The reaction Cu(dmap)2 → Cu(dmap)* + dmap* (Cu(dmap)2 = bis(1-dimethylamino-2-propoxo)copper) on bare TiN(100) (1.78 nm² cell, gas at 10 Pa) was studied in transition-state theory on optB88-vdW//r2SCAN+rVV10 (remark: r2SCAN+rVV10 missed its lab check on sticking probabilities; a higher saddle may lie on the way; a lower path may exist; a structure isn't fully relaxed; the adsorbed molecule has a nearly broken bond), where its Arrhenius activation energy of the reaction from the adsorbed state (250 °C) equals 0.68 eV, its log10 of the rate constant of the reaction from the adsorbed state in s⁻¹ (250 °C) equals 6.5 and its log10 of the forward rate per site in s⁻¹, ignoring the reverse reaction (250 °C) equals 4.1.

The reaction Cu(hfac)2 → Cu(hfac)* + hfac* (Cu(hfac)2 = bis(hexafluoroacetylacetonato)copper) at a full inhibitor layer of aniline (bound by aniline → C6H6N* + ½ H2; 5.4 per nm²), less one molecule per cell, on clean Cu(111) surface (1.48 nm² supercell) was studied in r2SCAN+rVV10 (remark: not checked against measurements; a lower path may exist; from a constrained structure, not a true saddle; other bonds change too), where its transition-state energy (relative to the separated reactants) equals 4.30 eV and its shift of the transition-state energy by the inhibitor (inhibited less uninhibited surface, each at its best site) equals 6.16 eV.

The reaction HfCl4 → HfCl3* + Cl* at a full inhibitor layer of FC6H4NH2 (bound by FC6H4NH2 + OH* → C6H5NF* + H2O; 3.3 per nm²), less one molecule per cell, on a-HfO2 slab with 6.7 surface OH per nm² (1.19 nm² supercell) was studied in HSE06-D3(BJ)//r2SCAN+rVV10 (remark: not checked against measurements; one patch of a glass that a learned potential made), where its transition-state energy (relative to the separated reactants) equals -1.90 eV, its activation barrier (from the adsorbed state) equals 1.13 eV, its shift of the transition-state energy by the inhibitor (inhibited less uninhibited surface, each at its best site) equals 0.47 eV and its reaction energy (from the separated reactants to the adsorbed products) equals -2.26 eV.

Within transition-state theory on ωB97M-V//r2SCAN+rVV10, (cyclopentadienyl)tris(dimethylamido)hafnium adsorbed on a full inhibitor layer of octylphosphonic acid (bound by OctPO3H2 + OH* → PC8H18O3* + H2O; 4.1 per nm²) on a-SiO2 slab with 4.1 surface OH per nm² (1.45 nm² supercell) (remark: not checked against measurements; one patch of a glass that a learned potential made; the slab has a lower form; with estimated vibrations) is found to have a log10 of the rate constant of molecular desorption in s⁻¹ (150 °C) of 11.1 and a log10 of the rate constant of molecular desorption in s⁻¹ (250 °C) of 12.6.

Within rev-vdW-DF2//r2SCAN+rVV10, MoO2Br2 adsorbed on a full inhibitor layer of bis(dimethylamino)dimethylsilane (bound by SiMe2(NMe2)2 → SiC4H12N* + C2H6N*; 1.3 per nm²) on clean W(110) surface (1.48 nm² supercell) (remark: not checked against measurements) is found to have a molecular adsorption energy (negative if bound) of -0.96 eV.

Within transition-state theory on rev-vdW-DF2//r2SCAN+rVV10, bis(ethylcyclopentadienyl)ruthenium adsorbed on a full inhibitor layer of aniline (bound by aniline → C6H6N* + ½ H2; 4.0 per nm²), less one molecule per cell, on Ru(0001)-(2×2)-O (0.25 ML, hcp sites) (surface cell area 1.76 nm², p = 10 Pa) (remark: not checked against measurements; with estimated vibrations) is found to have a log10 of the equilibrium fractional coverage by the intact molecule, ignoring reactions (250 °C) of -9.0.

Within transition-state theory on optB88-vdW//r2SCAN+rVV10, Mo(CO)6 adsorbed on a full inhibitor layer of iodoethane (bound by EtI → C2H5* + I*; 2.6 per nm²), less one molecule per cell, on clean Mo(110) surface (1.54 nm² supercell) (remark: not checked against measurements; it binds more strongly between the inhibitors; with estimated vibrations) is found to have a Arrhenius activation energy of molecular desorption (250 °C) of 0.82 eV, a log10 of the rate constant of molecular desorption in s⁻¹ (150 °C) of 10.8 and a log10 of the rate constant of molecular desorption in s⁻¹ (250 °C) of 12.7.